DFT results

We ran PBE on the (111) Al surface [Fm-3m] (11.7 Å film) and found that its average nearest-neighbor distance ⟨dNN⟩ is 2.855 Å, its geometric slab thickness excluding atomic radii is 9.431 Å and its shortest interatomic distance is 2.855 Å.
When a P-for-Se substitution (next to 3 Mo) in WMo3S6Se2 [P3m1] (16.7% P) is calculated with PBE+D3(BJ) (remark: doubtful), the net spin magnetic moment per cell is 0.314 μ_B and the maximum atom-resolved spin moment is 0.051 μ_B.
We ran PBE on the (11-20) InGa2AsSb2 surface [P3m1] (4.4 Å film) and found that its surface energy per unit area is 0.3 J/m2.
When a neutral vacancy on the O sublattice (site 4 of 4) in BaSrTi2O6 (barium strontium titanium oxide) [P4mm] (30-atom cell) is calculated with PBE, the largest displacement of a host atom is 0.263 Å.
We ran r²SCAN on SnSi2Ge3 [Pmn21] and found that its lattice parameter along the a axis is 4.050 Å, its cell length b is 12.21 Å and its c-axis lattice parameter is 5.704 Å.
When Al4TeSSe2 [P3m1] is calculated with LDA+SOC, the cell volume per atom is 25 Å³ per atom.
We ran LDA on a two-dimensional crystal of CuSnO2 (copper tin oxide) [P4mm] (2 layers) (remark: doubtful) and found that its energy of cleavage is 0.3 J/m2.
We ran PBE on HfMoN2 (hafnium molybdenum nitride) [P-6m2] and found that its DOS near EF (about ±0.2 eV) is 0.278 states/eV per atom, its ⟨vF⟩ is 2.171 10⁵ m/s, its polycrystalline shear modulus in the Voigt-Reuss-Hill approximation is 180.1 GPa, its Hill Young's modulus EH is 446.8 GPa, its C11 is 512.8 GPa and its C12 is 164.0 GPa.
When As substituting for S in CuGaSSe [P3m1] (25% As) is calculated with r²SCAN+D3(BJ), the DOS near EF (about ±0.4 eV) is 0.183 states/eV per atom.
We ran PBE on a (010) slab of HfTi3N2 (hafnium titanium nitride) [Amm2] (7.0 Å film) (remark: doubtful: it includes the strain energy of another functional's geometry) and found that its surface energy per unit area is 2.2 J/m2.
We ran PBEsol on zinc-blende GaBi [F-43m] and found that its DOS near EF (about ±0.4 eV) is 0.124 states/eV per atom.
When a Nb-for-Ti substitution in HfTiCl8 (hafnium titanium chloride) [P2] (1 in 4) is calculated with LDA, the calculated widest DOS gap near the Fermi level EF is 2.303 eV and the calculated gap between the highest occupied and lowest unoccupied levels is 0.000 eV.